First-principles data

At the PBE level, the PtNi2 (10-11) surface (P-3m1) (film 10.7 angstroms in thickness) shows a WF of 4.67 eV.
According to PBE, the TaNiAl2 (100) surface (I-4m2) (film 3.7 angstroms in thickness) has a WF of 4.13 eV.
According to vdW-DF2, the CoNiGeSi (010) surface (Pmc21) (film 11.7 angstroms in thickness) has a WF of 4.18 eV.
At the PBEsol level, a (11-20) film of VN (about 8 Å thick, with Ti for the outermost V) shows a WF of 3.83 eV.